| Compound | Space group | Functional | Average DOS within approximately ±0.2 eV of the Fermi level [states/eV per atom] | Free-carrier plasma energy averaged over all directions [eV] | Basal-plane Drude plasma energy ħω_p [eV] | Intraband plasma energy for polarisation parallel to the c axis [eV] | Direction-averaged resistivity scaling figure of merit (ρ0λ) [10⁻¹⁶ Ω m²] | in-plane ρλ product [10⁻¹⁶ Ω m²] |
|---|---|---|---|---|---|---|---|---|
| TaWMoAs3 | P3m1 | DFT (PBEsol) | 0.508 | 4.256 | 3.910 | 4.875 | 13.26 | 14.71 |